1. Si: silicon with 2 Pt and 2 H added, structure c9934d: PBEsol net change in energy since the start -1.36 eV